r2SCAN meta-GGA run on quartz-type GeO2 finished: top of the phonon bands (126-site supercell, without LO-TO splitting) = 985 cm-1